Computed values

With r2SCAN+U, we obtain for KCoFeF₇ (space group Imma) a mass density of 3.12 g/cm3 and a ΔE vs. competing phases of 61 meV/atom.
Calculations on CsCdAuS₂ (space group Cmme) with r2SCAN+rVV10 yield a mass density of 6.09 g/cm3, a ΔE vs. competing phases of -28 meV/atom and a cohesive energy per atom of 3.29 eV/atom.
With r2SCAN, we obtain for Mn₂Co₂N (space group P4/mmm) a mass density of 7.06 g/cm3, a cohesive energy per atom of 4.30 eV/atom and a density of states at the Fermi level of 0.49 per eV per atom.
Calculations on Sr₂PoBr₂ (space group P-3m1) with r2SCAN+rVV10 yield a mass density of 5.05 g/cm3, a ΔE vs. competing phases of 25 meV/atom and a cohesive energy per atom of 3.99 eV/atom.